## orthorhombic V3O5F (Pmn2_1, #31)
r2SCAN+U and HSE06 results
piezoelectric stress coefficient e_33 maximized over crystal orientation: 1.23 C/m2
largest longitudinal piezoelectric charge coefficient: 3.8 pC/N
largest shear piezoelectric strain coefficient: 9.5 pC/N
hydrostatic charge coefficient d_h (absolute value): 2.4 pC/N
max. longitudinal piezo voltage constant g: 18.0 mV m/N
maximum thickness-mode electromechanical coupling coefficient k_t²: 2.4 %

## orthorhombic VTaO5 (Pnma, #62), inner-shell 1s electrons of O atoms
HSE06 results
E_B referred to the valence-band maximum (VBM): 526.66 eV